Calculated properties

r²SCAN+rVV10 run on MnNb₃Se₈ (space group R3m, No. 160) finished: net spin moment = 0.00 μB per atom
r²SCAN linear response run on Fe₂(S₂)(SO₄)₂·22H₂O (space group P-1, No. 2), transition: Néel finished: linear-response Curie–Weiss temperature ΘCW = -275 K
r2SCAN run on ScGa₅As (space group P2₁/c, No. 14) finished: volume = 19.7 Å³/atom
PBEsol run on NbV₃Cr₄Al₄ (space group P-3m1, No. 164) finished: net spin moment = 0.34 μB per atom
r²SCAN+rVV10 run on RuNb2O7 (space group P21/c) finished: largest local moment = 0.96 Bohr magnetons, spontaneous magnetization = 0.00 T, modulus of the electron spin polarization P(EF) = 0.00 %, energy gain of the FM state over the most stable alternative spin configuration = -76 meV per magnetic atom
r²SCAN+U run on CoAlO₃ (space group Fddd, No. 70), non-spin-polarized finished: enthalpy of formation = -2.22 eV per atom
r²SCAN+U run on Cs₄TiO₄ (space group P-42₁c, No. 114) finished: net spin moment = 0.00 μB per atom
r2SCAN run on Cr₃Mn₃C (space group Fd-3m, No. 227) finished: ρ_calc = 6.62 g/cc, energy above the convex hull of competing phases = 169 meV atom⁻¹, cohesive energy = 3.84 eV per atom, DOS(EF) = 0.30 per eV per atom